Simulation summary

Crystal; Space group; Case; Theory; Remark; Result
CuGa2AsSe2 (110) surface; Cmc21, orthorhombic; 11.9 Å thick layer; r²SCAN+D3(BJ)-ATM; -; ionisation energy 4.8 eV
Y2ScGaN4; C2/m, monoclinic; V_Y (q = 0), periodic cell with 32 atoms; r²SCAN; doubtful: the moment doesn't fit the electron count, so bands are partly filled on this k-mesh; "net spin magnetic moment per cell 2.829 μ_B; largest single-site spin moment (m_max) 0.642 μ_B"
Ag2SnS2Te; Cmc21, orthorhombic; -; r²SCAN+rVV10+SOC; -; average electron effective mass 0.10 m₀
AgSb2Te4; R-3m, rhombohedral; -; rVV10; without LO-TO splitting; highest optical phonon frequency at Γ 155 cm^-1
Nb4AlC2P; P-6m2, hexagonal; Si_Al, 1-in-4 replacement; rMS-RPBEl; doubtful: it includes the strain energy of another functional's geometry; energy of substitution 0.1 eV
TaNbC2; R3m, rhombohedral; O_C (site 2 of 8), 4.17% O doping; MS-PBEl; -; density of states N(E) averaged over approximately EF ± 0.4 eV 0.321 states/eV per atom
Ir2AgPt3Ni2Al8; Amm2, orthorhombic; -; r²SCAN; -; volume 14 Å³ per atom
NbMoRuC; P-6m2, hexagonal; -; r²SCAN; -; volume 13 Å³ per atom